YScTa2Ir4Sb2P2 [Pm, #6]; DFT (PBEsol); mean electron mass: 0.32 electron masses